Computed values

| crystal | case | method | remark | isotropic ⁶⁹Ga hyperfine coupling a [MHz] | axial ⁶⁹Ga hyperfine coupling b (A∥ = a + 2b) [MHz] |
|---|---|---|---|---|---|
| hexagonal gallium nitride | Tiᵢ defect, charge +3, spin 1/2, about Cs symmetry, nucleus: Ga with 4 N at 1.83 to 2.21 Å, 1 Ti at 2.46 Å and 3 Ga at 2.63 to 2.72 Å, 2.46 Å from the atom with the most spin | DD-PBE0 on HSE06 geometries | the isotropic part lacks core polarization | -23.7 | 13.1 |